According to PBEsol, the solute Zn on the (111) surface of Cu (#225) (close-packed, square-faceted A steps separated by 12.4 Å terraces on unreconstructed vicinal (557), one Zn for every 7.6 Å of step) (remark: the same calculation in r2SCAN+rVV10 missed its lab check) has an energy gain on moving from the preferred terrace site to the preferred step site (positive if more stable at the step) of 0.06 eV, a ΔE_step per unit step length (Zn, terrace → step) of -8 meV/Å, a log10 of the step-to-terrace site occupancy ratio (most stable site of each, dilute Boltzmann estimate at 25 °C) of 1.1, a log10 of the step-to-terrace site occupancy ratio (most stable site of each, dilute Boltzmann estimate at 200 °C) of 0.7 and a log10 of the step-to-terrace site occupancy ratio (most stable site of each, dilute Boltzmann estimate at 400 °C) of 0.5.
At the RPBE on rescaled PBEsol geometries level, adsorbed atomic Cl on the (111) surface of Co (#225) (unreconstructed vicinal (332) surface, close-packed B-type steps (triangular microfacet), terrace width 11.3 Å, one Cl atom per 7.3 Å of step length) (remark: the same calculation in r2SCAN+rVV10 missed its lab check) shows an energy gain on moving from the preferred terrace site to the preferred step site (positive if more stable at the step) of 0.37 eV, a ΔE_step per unit step length (Cl, terrace → step) of -50 meV/Å, a log10 of the step-to-terrace site occupancy ratio (most stable site of each, dilute Boltzmann estimate at 25 °C) of 6.3, a log10 of the step-to-terrace site occupancy ratio (most stable site of each, dilute Boltzmann estimate at 200 °C) of 4.0 and a log10 of the step-to-terrace site occupancy ratio (most stable site of each, dilute Boltzmann estimate at 400 °C) of 2.8.
According to RPBE on rescaled PBEsol geometries, adsorbed atomic Br on the (0001) surface of Ru (#194) (close-packed B step with a triangular microfacet, on unreconstructed stepped (01-19) with terraces averaging 10.5 Å wide between alternating A- and B-type steps, one Br every 8.1 Å along the step) (remark: the same calculation in r2SCAN+rVV10 missed its lab check) has an energy gain on moving from the preferred terrace site to the preferred step site (positive if more stable at the step) of 0.23 eV, a ΔE_step per unit step length (Br, terrace → step) of -28 meV/Å, a log10 of the step-to-terrace site occupancy ratio (most stable site of each, dilute Boltzmann estimate at 25 °C) of 3.8, a log10 of the step-to-terrace site occupancy ratio (most stable site of each, dilute Boltzmann estimate at 200 °C) of 2.4 and a log10 of the step-to-terrace site occupancy ratio (most stable site of each, dilute Boltzmann estimate at 400 °C) of 1.7.
According to RPBE on rescaled PBEsol geometries, the solute Cu on the (111) surface of Rh (#225) (unreconstructed vicinal (332) surface, close-packed B-type steps (triangular microfacet), terrace width 12.3 Å, one Cu atom per 8.0 Å of step length) (remark: the same calculation in r2SCAN+rVV10 missed its lab check) has an energy gain on moving from the preferred terrace site to the preferred step site (positive if more stable at the step) of 0.20 eV, a ΔE_step per unit step length (Cu, terrace → step) of -25 meV/Å, a log10 of the step-to-terrace site occupancy ratio (most stable site of each, dilute Boltzmann estimate at 25 °C) of 3.4, a log10 of the step-to-terrace site occupancy ratio (most stable site of each, dilute Boltzmann estimate at 200 °C) of 2.1 and a log10 of the step-to-terrace site occupancy ratio (most stable site of each, dilute Boltzmann estimate at 400 °C) of 1.5.
According to RPBE on rescaled PBEsol geometries, the solute In on the (111) surface of Ir (#225) (unreconstructed vicinal (332) surface, close-packed B-type steps (triangular microfacet), terrace width 12.5 Å, one In atom per 8.1 Å of step length) (remark: the same calculation in r2SCAN+rVV10 missed its lab check) has an energy gain on moving from the preferred terrace site to the preferred step site (positive if more stable at the step) of 0.56 eV, a ΔE_step per unit step length (In, terrace → step) of -68 meV/Å, a log10 of the step-to-terrace site occupancy ratio (most stable site of each, dilute Boltzmann estimate at 25 °C) of 9.5, a log10 of the step-to-terrace site occupancy ratio (most stable site of each, dilute Boltzmann estimate at 200 °C) of 6.0 and a log10 of the step-to-terrace site occupancy ratio (most stable site of each, dilute Boltzmann estimate at 400 °C) of 4.2.